DFT results

| Formula | Space group | System | Method | Result |
|---|---|---|---|---|
| MoSn4C5 | P3m1 | - | PBEsol | energy of formation 0.81 eV/atom |
| CIF3 | Cmc21 | +1.5% biaxial strain in the (010) plane, other dimensions held | HSE06+D3 | mean distance to the nearest neighbour 1.495 Å; shortest distance from C to its first shell of neighbours 1.334 Å; longest distance from C to its first shell of neighbours 1.335 Å |
| Cd₄HgS₄Te | Cm, No. 8 | biaxially strained by +1.6% in the (001) plane, cell otherwise fixed | HSE06 | computed band gap 0.97 eV |
| CuAl₂PS₂ | I4̄m2, No. 119 | - | revTPSS | computed band gap 1.23 eV |